First-principles data

We ran r²SCAN on Cd7Hg8CuO16(22-1) in No. 12 and found that its γ_surf is 0.7 J m-2. When TaMg2BiO6(11-20) in No. 146 is calculated with r²SCAN, the γ_surf is 1.1 J m-2. We ran r²SCAN on the (010) surface of Tl9GaTi3O12 in P21 and found that its γ_surf is 0.2 J m-2. When AlTlTeO6(11-20) in No. 150 is calculated with r²SCAN, the γ_surf is 1.1 J m-2. When magnesium niobate(10-12) in No. 162 is calculated with r²SCAN (remark: perhaps lowered by a distortion), the γ_surf is 0.7 J m-2. When Pt3IrSi2(001) in No. 47 is calculated with r²SCAN, the γ_surf is 1.8 J m-2. When V6Sc3C8(2-1-12) in No. 157 is calculated with r²SCAN, the γ_surf is 1.6 J m-2. We ran r²SCAN on the (331) surface of ScCoSb in F-43m and found that its γ_surf is 1.3 J m-2. We ran r²SCAN on CdMgAs4(111) in No. 17 (remark: may be polar) and found that its γ_surf is 0.6 J m-2. We ran r²SCAN on Al15Ga16Si2As31(0001) in No. 160 (remark: may be polar) and found that its γ_surf is 0.9 J m-2. We ran r²SCAN+rVV10 on the (0001) surface of PbNb2S4 in R-3m and found that its γ_surf is 0.2 J m-2. We ran r²SCAN+rVV10 on Th3CeC4(001) in No. 123 and found that its γ_surf is 1.1 J m-2.